{"compound": "Ru(0001) with adsorbed CH₄", "method": "optB88-vdW//rev-vdW-DF2", "remark": "the same calculation in rev-vdW-DF2 missed its lab check", "adsorption energy (negative if bound) [eV]": -0.16}
{"compound": "reaction cyclo[CH2CH2CH2CH2CH2]* → cyclo[CH2CH2CH2CH2CH]* + H* on Si-terminated TiSi(210) (axes b < c < a)", "method": "RPBE//rev-vdW-DF2", "remark": "not checked against measurements", "reaction energy (each species adsorbed separately) [eV]": 0.74}
{"compound": "a-Si₃N₄ with an areal density of 4.3 per nm² for NH₂ and 4.3 per nm² for NH", "system": "reaction N-H* + Zr(NMe2)4 → N-Zr(NMe2)3* + HNMe2 (Zr(NMe2)4 = tetrakis(dimethylamido)zirconium), supercell area of 1.16 nm²", "method": "rev-vdW-DF2//r2SCAN+rVV10", "remark": "r2SCAN+rVV10 missed its lab check on barriers; crowded by its periodic images; its edge-sharing tetrahedra may be unusually reactive; one patch of a glass that a learned potential made; the slab has a lower form", "activation barrier (from the adsorbed state) [eV]": 0.31, "transition-state energy (relative to the separated reactants) [eV]": -0.68}
{"compound": "interstitial O in a-InGaZnO₄ cooled at a rate of 270 K ps⁻¹", "system": "charge -1, with O bonded to Zn at 1.91 Å, In at 2.15 Å", "method": "r²SCAN", "remark": "a learned potential made the glass", "Bader charge of that O [e]": -0.78}
{"compound": "Si-on-Ru substitutional defect at a CsCl-type RuAl Σ5 (310)[001] symmetric tilt CSL boundary", "system": "1.18 solute atoms/nm²", "method": "PBEsol + Landauer transport", "remark": "the same calculation in r2SCAN missed its lab check on pure metals' clean boundaries; may not be converged", "specific resistance added to the clean boundary's [fΩ m²]": -0.050, "specific resistance [fΩ m²]": 2.20, "mean electron reflection probability [%]": 74.2, "Landauer conductance per area [×10¹⁵ S/m²]": 0.3382}
{"compound": "gas-phase reaction AlF → Al + F", "method": "ωB97M-V//PBE0-D3(BJ)", "remark": "not checked against measurements", "bond dissociation enthalpy at 298 K [kJ/mol]": 680.3, "Gibbs energy of reaction at 298 K and 1 bar [kJ/mol]": 648, "Gibbs energy of reaction at 500 K and 1 bar [kJ/mol]": 626, "Gibbs energy of reaction at 700 K and 1 bar [kJ/mol]": 603}
{"compound": "V- and N-doped o-Hf₀.₅Zr₀.₅O₂ (Pca2₁), V on 12.5% of cation sites and N on 6.25% of anion sites", "system": "fully relaxed, single Hf₁₄Zr₁₄V₄O₆₀N₄ SQS", "method": "r2SCAN+rVV10", "remark": "not checked against measurements", "calculated band gap (counting any defect levels) [eV]": 2.37}
{"compound": "bare CoSi₂(111) slab whose topmost trilayer is Si–Co–Si", "system": "Cl atom (bonded to Si and Co of the surface) of reacted Si2Cl6 (split into Cl5Si2 (on Co) and Cl (on Co and Si)), coverage 0.91 × 10¹⁴ cm⁻²", "method": "PBEsol ΔSCF on r2SCAN+rVV10 geometries", "remark": "its lab check passed, but had no case like this; other products may be lower", "core-level Cl 2p3/2 binding energy (from the Fermi level, calibrated to one measured line) [eV]": 198.83}